N_O in amorphous In-Ga oxide (In:Ga = 1:5), at an O site with original Ga–O bond lengths of 1.89, 1.93, 2.06 and 2.28 Å by r2SCAN (remark: a learned potential made the glass; not checked against measurements, and a related check on crystals missed; one site in one model) → energy of reaction of ½N2 with the oxygen vacancy of charge 0 to give a filled site of charge -1 (Fermi level at the bottom of the conduction band, negative if energetically favourable) -0.08 eV, energy of reaction of ½N2 with the oxygen vacancy of charge +2 to give a filled site of charge -1 (Fermi level at the bottom of the conduction band, negative if energetically favourable) 0.61 eV
InGaZnO4 in the amorphous phase, hydroxyl's O at interstitial H (charge +1) by HSE06 ΔSCF on r2SCAN geometries (remark: a learned potential made the glass; without the cell's charged background, about 0.2 eV higher per unit of positive charge; some sites aren't minima in HSE06; some sites include a lasting rearrangement of the glass) → average O 1s binding energy shift of 61 sites with respect to the O average in the defect-free film 1.45 eV, lowest O 1s core-level shift among 61 sites, relative to the mean O 1s binding energy of the defect-free film 0.58 eV, O 1s core-level shift (CLS) from the mean O 1s BE of the defect-free film, maximum across 61 sites 2.41 eV, mean O 1s binding-energy shift of the 4 sites coordinated by 1 Ga and 1 Zn, referenced to the mean for O in the defect-free film 1.45 eV, mean O 1s binding-energy shift of the 7 sites coordinated by 1 Ga and 2 Zn, referenced to the mean for O in the defect-free film 1.52 eV, mean O 1s binding-energy shift of the 6 sites coordinated by 2 In and 1 Ga, referenced to the mean for O in the defect-free film 1.75 eV